First-principles data

1L MoS2 covered by amorphous HfO2, O vacancy (charge 0; 1.1 Å into the amorphous HfO2 from the interface; nearest its centre are S at 0.6 Å, Hf at 2.0 Å and Hf at 2.3 Å) in a stack
functional: PBEsol on HSE06+D3(BJ) geometries
remark: atoms' shifts narrowly missed their lab check; one small model of the interface; includes a wider rearrangement of the stack; atoms move off their sites
initial-state S 2p binding-energy shift caused by the defect (one atom 3.8 Å from the defect's centre): -0.02 eV
initial-state O 1s binding-energy shift caused by the defect (one atom 3.8 Å from the defect's centre): 0.12 eV
initial-state O 1s binding-energy shift caused by the defect (one atom 4.1 Å from the defect's centre): 0.13 eV
initial-state S 2p binding-energy shift caused by the defect (one atom 4.1 Å from the defect's centre): -0.01 eV

1L MoS2 covered by amorphous Al2O3, S on O's site (charge +2; 0.6 Å into the amorphous Al2O3 from the interface; nearest its centre are S at 0.0 Å, S at 2.0 Å and Al at 2.4 Å) in a stack
functional: PBEsol on HSE06+D3(BJ) geometries
remark: atoms' shifts narrowly missed their lab check; one small model of the interface; includes a wider rearrangement of the stack; atoms move off their sites
initial-state S 2p binding-energy shift caused by the defect (one atom 2.0 Å from the defect's centre): 2.17 eV
initial-state Al 2p binding-energy shift caused by the defect (one atom 2.4 Å from the defect's centre): 1.31 eV
initial-state Al 2p binding-energy shift caused by the defect (one atom 2.9 Å from the defect's centre): 1.07 eV
initial-state O 1s binding-energy shift caused by the defect (one atom 3.1 Å from the defect's centre, the 3rd highest in value of 3 sorts there): 0.54 eV
initial-state O 1s binding-energy shift caused by the defect (one atom 3.1 Å from the defect's centre, the 2nd highest in value of 3 sorts there): 1.03 eV
initial-state O 1s binding-energy shift caused by the defect (one atom 3.1 Å from the defect's centre, the highest in value of 3 sorts there): 1.53 eV